DFT results

Within PBE+D3(BJ), a bismuth dopant on a hafnium site (site 2 of 2) in monoclinic Hf₂ZrSnS₈ in P2/m (1-in-4 replacement) is found to have an a-axis lattice constant of 6.403 angstrom, a cell length b of 3.667 angstrom, a lattice parameter c of 11.46 angstrom, a mean dopant-site bond length (CN = 6) of 2.695 angstrom and an atomic volume change ΔΩ/Ω_0 of 2.176 %.